| crystal | symmetry | system | expt. | theory | remark | result |
|---|---|---|---|---|---|---|
| Ge1 Hf1 N8 Si4 | I-4 | - | - | PBEsol | - | unit-cell parameter a 6.738 angstrom; c 6.600 angstrom; density 5.270 g/cm³; mean nearest-neighbour distance 1.767 angstrom |
| ordered MoReS2.5Se1.5 | Pm | [010]–[001] shear strain: +4.5% | - | PBE+D3(BJ) | - | σ_shear 0.976 GPa |
| ordered InAs0.5Sb0.5 | P3m1 | same cell size and shape as In2PSb | - | PET-OMat-S (machine-learned potential) | - | bulk modulus B 52 GPa |
| Co1 Fe2 Pd1 | P4/mmm | under uniaxial strain of +1.6% in the [100] direction, other dimensions fixed | - | RPBE | - | net magnetic moment μ 2.00 μ_B/atom |
| C1 O6 Sn2 | C222 | - | - | PBEsol | doubtful | harmonic average of the effective mass of holes over crystal directions 4.808 m₀ |
| L10 FePd | P4/mmm | at 10 GPa | - | PBEsol | - | volume 12.6 Å³/atom |
| Li2PbTeO6 | R3 | - | - | SevenNet-l3i5 (machine-learned potential) | - | formation enthalpy -1.32 eV/atom |
| ordered Y3Sc0.5In0.5N4 | C2/m | - | - | r2SCAN | - | conduction-band effective mass 0.29 m₀ |
| BaSrCa2Ti4O12 | I4/mmm | +1% biaxial strain in the (001) plane | - | PBE0+D3(BJ)-ATM | - | calculated bandgap 3.97 eV |
| Mo1 Se9 W2 | P-3m1 | - | - | PET-MAD-S 1.6 (machine-learned potential) | - | volume 29.3 Å³/atom |
| InGa2AlO6 | R3 | -1% uniaxial strain along [11-20] | - | PBEsol | - | volume 10.0 Å³/atom |
| Pt2 S2 Se4 Ti1 | - | nanosheet, uniaxial strain εxx = +1%, x ∥ shortest lattice vector | - | LDA | - | calculated bandgap 0.64 eV |
| rock-salt TiN | Fm-3m | - | shear modulus 192 GPa (cubic), Young's modulus 343 GPa, C11 625 GPa (cubic), C12 165 GPa (cubic), C44 163 GPa (cubic) | GFN1-xTB (tight binding) | - | VRH shear modulus G 102.7 GPa; VRH Young's modulus 268.9 GPa; elastic stiffness c11 372.9 GPa; elastic stiffness c12 167.0 GPa; elastic stiffness c44 102.5 GPa |
| ordered Mg0.5Zn0.5S0.5Se0.5 | Pmm2 | +2% uniaxial strain parallel to [001] | - | PBE | without LO-TO splitting | highest phonon wavenumber at q = 0 (without LO–TO splitting) 324 1/cm |
| Si4 Ti1 V2 W1 | Pmm2 | (100) plane strained biaxially by -2.25% | - | MACE-MPA-0 (machine-learned potential) | - | strain energy 3.936 meV per atom; mean in-plane normal stress in the tension-positive convention -1.195 GPa |
| Ga2 Ge1 Te4 | R-3m | - | - | rev-vdW-DF2 | - | volume 27.0 Å³/atom |
| Br5 Cl1 Rb6 | C2/m | - | - | HSE06@PBE | - | calculated bandgap 5.27 eV |
| ordered Ga0.5Al0.5As0.5Sb0.5 | P3m1 | +3.6% uniaxial strain parallel to [1-100] | - | PET-MAD-S 1.6 (machine-learned potential) | - | frequency of the lowest Γ-point optical mode (negative values denote imaginary frequencies) 56.27 1/cm |
| Cs2 I6 Pb1 Sn1 | P4/m | (001) plane strained biaxially by -2% | - | PBEsol | - | strain along the (001) plane normal 0.968 % |
| Ca2SbH | P-6m2 | at 6 GPa | - | GW (G0W0@PBE) | - | calculated direct gap Eg,dir 2.904 eV |
| Nb1 S8 W3 | Cm | -1% uniaxial strain parallel to [010] | - | r2SCAN+D3(BJ) | - | d_max from W to its first coordination shell 2.417 angstrom; mean ε_trans 0.178 % |
| ordered Sn0.25Si0.25Ge0.5 | R3m | (0001) plane strained biaxially by -1% | - | PBE | - | mean density of states in a window of roughly ±0.2 eV centred on EF 0.061 states/eV per atom; strain energy 2.211 meV per atom; mean in-plane normal stress in the tension-positive convention -1.323 GPa |
| rock-salt ZnO | Fm-3m | - | density 6.91 g/cm³ (rock salt), a = 4.28 Å (rock-salt (NaCl), metastable, retained after pressure release, energy-dispersive X-ray diffraction) | LDA | - | density 7.165 g/cm³; mean nearest-neighbour distance 2.113 angstrom; unit-cell parameter a 4.225 angstrom; average distance from the Zn site to its 6 nearest neighbors 2.113 angstrom |
| ordered Ta0.5Nb0.5N | P-6 | - | - | PET-OMat-S (machine-learned potential) | - | formation enthalpy -1.12 eV/atom |